Calculated properties

Ni5Pd3 [No. 6], substitutional cobalt impurity at the palladium site (next to 4 Ni and 8 Pd), Co doping level: 8.33% | optB88-vdW | density of states within about 0.4 eV of the Fermi level: 1.583 states/eV per atom | spin polarisation near the Fermi level: -66.80 % | net spin moment of the cell: 18.88 μB | largest spin moment on one atom: 1.940 μB
LuF3 [P-3m1], (11-20) surface, 5.8 Å film | PBE | mean distance to the nearest neighbour: 2.164 Å | distance between the film's outermost nuclei: 5.062 Å | shortest distance between two atoms: 2.122 Å